{"formula": "ZnSnO3", "sg": "Amm2", "xc": "B3LYP", "computed energy gap [eV]": 2.38, "observed": "ZnSnO3 (phase not stated): band gap = 3.5 eV (1e+20 carriers per cm³)"}
{"formula": "tetragonal CIn2Ru2Y", "sg": "P4/mmm", "xc": "SevenNet-0 (machine-learned potential)", "elastic stiffness coefficient c44 [GPa]": 25.07, "VRH Poisson's ratio": 0.366, "longitudinal wave velocity of the polycrystalline aggregate [km/s]": 4.446, "transverse sound velocity vt of the polycrystalline aggregate [km/s]": 2.046, "Debye temperature (elastic) [K]": 261.4}
{"formula": "BaSrCa2N8", "sg": "P2", "xc": "PBEsol", "electronic density of states near the Fermi level (within about 0.4 eV) [states/eV per atom]": 0.452, "VRH shear modulus G [GPa]": 31.13, "polycrystalline Young's modulus (Hill) [GPa]": 80.46, "highest zone-center phonon frequency of the computed cell [cm⁻¹]": 1595, "energy relative to the composition-weighted average of SrCaN4 and BaCaN4 in their C2 forms [meV/atom]": 6.587, "VRH Poisson's ratio": 0.292}
{"formula": "orthorhombic LuP6Y3Zr2", "sg": "Amm2", "xc": "rev-vdW-DF2", "remark": "doubtful: it includes the strain energy of another functional's geometry", "energy relative to the composition-weighted average of Y2ZrP3 and Lu2ZrP3 in their I4/mmm forms [meV/atom]": 3.225}
{"formula": "orthorhombic IrZr5", "sg": "Cmmm", "xc": "HSE06", "computed energy gap [eV]": 0.00}
{"formula": "tetragonal BaOPbSb2Sr2", "sg": "I4mm", "xc": "SevenNet-0 (machine-learned potential)", "remark": "doubtful: the cell and its end members may not have kept one structure", "energy relative to the composition-weighted average of BaSr3Sb2O and BaPb3Sb2O in their I4mm forms [meV/atom]": -54.18}
{"formula": "chalcopyrite CdP2Si", "case": "under uniaxial strain of +2.4% in the [110] direction", "xc": "r2SCAN+D4", "orientationally averaged electronic relative permittivity εr,∞": 9.652, "long-wavelength index of refraction (isotropic average)": 3.107, "observed": "unstrained CdP2Si (I-42d): refractive index = 3.414 (at 632.8 nm, in the basal plane, 300 K)"}
{"formula": "Sc2ZrGaN", "sg": "P4/mmm", "xc": "WC", "electronic density of states near the Fermi level (within about 0.2 eV) [states/eV per atom]": 0.465}
{"formula": "cubic CdF6K2", "sg": "Fm-3m", "case": "in the unit cell of Rb2CdF6", "xc": "LDA", "remark": "doubtful: a missing or small moment may come from starting with too little spin, or none", "electronic density of states near the Fermi level (within about 0.2 eV) [states/eV per atom]": 0.852}
{"formula": "SrMgZn", "sg": "P4/nmm", "xc": "r2SCAN+SOC", "ΔEf [eV atom⁻¹]": -0.17}
{"formula": "monoclinic HfK2SeSnTe3", "sg": "Pm", "xc": "SevenNet-l3i5 (machine-learned potential)", "transverse sound velocity vt of the polycrystalline aggregate [km/s]": 1.520, "Debye temperature (elastic) [K]": 156.0}
{"formula": "L12 NiPt3", "xc": "HSEsol", "total magnetic moment per atom [μ_B/atom]": 0.60}
{"formula": "Sc2Se3", "sg": "Immm", "case": "+1% uniaxial strain along [010], other dimensions held", "xc": "PBEsol", "softest optical mode frequency at q = 0 (negative if unstable) [cm⁻¹]": 69.49}
{"formula": "orthorhombic GeO5Y2", "sg": "Cmc2_1", "xc": "MACE-MPA-0 (machine-learned potential)", "ΔEf [eV atom⁻¹]": -2.98}
{"formula": "rhombohedral Ca2SSe", "sg": "R3m", "xc": "OFR2", "volume [Å^3/atom]": 24.1}
{"formula": "trigonal BaBiO6Ta", "sg": "P312", "xc": "AM05", "electron effective mass m* [m0]": 0.48}
{"formula": "Zr2Co2Ni", "sg": "Immm", "xc": "PET-OMat-S (machine-learned potential)", "VRH shear modulus G [GPa]": 38.57, "polycrystalline Young's modulus (Hill) [GPa]": 106.7, "VRH Poisson's ratio": 0.384, "longitudinal wave velocity of the polycrystalline aggregate [km/s]": 5.090, "transverse sound velocity vt of the polycrystalline aggregate [km/s]": 2.212, "Debye temperature (elastic) [K]": 300.8}
{"formula": "monoclinic GaIn3P2Sb2", "sg": "Cm", "xc": "r2SCAN", "distance from indium to the closest atom in its first coordination shell [angstrom]": 2.531, "largest In–ligand distance in the first coordination shell [angstrom]": 2.811}
{"formula": "chalcopyrite AgFeSe2", "xc": "mTASK", "maximum spin magnetic moment on a single atom [μ_B]": 3.821}
{"formula": "BaCaF2", "sg": "R-3m", "xc": "r2SCAN", "ΔEf [eV atom⁻¹]": -3.12}
{"formula": "tetragonal CoPt8", "sg": "I4/mmm", "case": "(001) in-plane biaxial strain of -0.75%", "xc": "r2SCAN", "volume [Å^3/atom]": 14.9}
{"formula": "Sr3Bi2S4Te2", "sg": "R-3m", "xc": "HISS", "computed direct band gap [eV]": 1.746}
{"formula": "rhombohedral F6FeLi", "sg": "R-3", "xc": "rVV10+U", "maximum spin magnetic moment on a single atom [μ_B]": 2.658}
{"formula": "Al5PAs4", "sg": "Imm2", "xc": "PET-MAD-S 1.6 (machine-learned potential)", "softest optical mode frequency at q = 0 (negative if unstable) [cm⁻¹]": 77.98, "directionally averaged lattice thermal conductivity κL at 300 K [W/(m K)]": 50.51, "isotopically pure lattice thermal conductivity κ_pure at 300 K, averaged over x, y and z [W/(m K)]": 50.51}